Simulation summary

r²SCAN+rVV10 gives Li-Si co-doped wurtzite AlN with 4.17% Li and 8.33% Si on the cation sites (cell and ions relaxed to zero stress, single Al$_{42}$Si$_{4}$Li$_{2}$N$_{48}$ SQS cell) an effective coordination number of Al of 3.9, an average bond length l$_{av}$ of Al of 1.884 Å, an effective coordination number of Si of 4.0, an average bond length l$_{av}$ of Si of 1.770 Å, an effective coordination number of Li of 3.8 and an average bond length l$_{av}$ of Li of 1.997 Å.
rev-vdW-DF2 gives the surface reaction CH$_{2}$CO(ads) + O(ads) → CHCO(ads) + OH(ads) on Ir(111) (remark: this method missed its lab check) a ΔE‡ from the separately adsorbed reactants of 1.22 eV.
ωB97X-D3(BJ) predicts that gaseous ReBr3 (name: rhenium tribromide) has an energy of zero-point vibrations of 0.062 eV.
CCSD(T)//ωB97X-D3(BJ) predicts that e + ScH$_{3}$ → H + ScH$_{2}$+ + 2e (dissociative ionization, gas phase) (remark: not checked against measurements; a ground state's spin is unsure) has a thermochemical threshold E$_{th}$(0 K) of 9.81 eV.
rev-vdW-DF2 gives CHCHCH* → C$_{2}$H$_{2}$* + CH* on Ni/Si-terminated NiSi(111) with 13.0 Si/nm² preadsorbed (1.16 nm² surface supercell) (remark: not checked against measurements) a reaction energy for separately adsorbed reactants and products of 0.19 eV.
PBEsol ΔSCF on r²SCAN+rVV10 geometries predicts that an N atom (in C4H14N3Zr; bonded to 2 C and Zr; one of 2 alike) of the adsorbed product of the step N-Zr(NMe2)3* + NH3 → N-Zr(NH2)(NMe2)2* + HNMe2 (earlier: Zr(NMe2)4 binds at N-H and loses NMe2 as HNMe2) on β-Si3N4(0001) with 6.0 NH2 and 6.0 NH per nm² (coverage 0.67 per nm²) (remark: not checked against measurements; the product may have lower forms) has a N 1s XPS chemical shift referenced to nitrogen bonded to 2 C and Zr in gaseous tetrakis(dimethylamido)zirconium(IV) of -1.66 eV.
HSE06 hybrid DFT predicts that O-site vacancy in a low-density amorphous InGaZnO$_{4}$ model (5.53 g/cm³) (structure 8, 168 atoms per cell) (remark: a learned potential made the glass; not checked against measurements) has a minimax barrier for long-range diffusion starting at the lowest-energy site, charge state +2 of 1.23 eV.
LAK ΔSCF on r²SCAN geometries predicts that a Ga atom (with a share of the trapped electrons; neighbours O at 1.90, 1.98 and 1.98 Å; nearest metal Ga at 2.58 Å; 1.62 Å from the defect) at an O vacancy (charge 0; the missing O was bonded to 2 Ga and 1 Zn; nearest metals Ga at 1.6 Å, Ga at 1.8 Å, Zn at 2.5 Å, Ga at 3.0 Å and Ga at 3.3 Å) in amorphous gallium-zinc oxide (5:1 Ga:Zn) (remark: not checked against measurements; a learned potential made the glass) has a Ga 2p core-level binding energy shift relative to the Ga average in the defect-free film of -0.17 eV.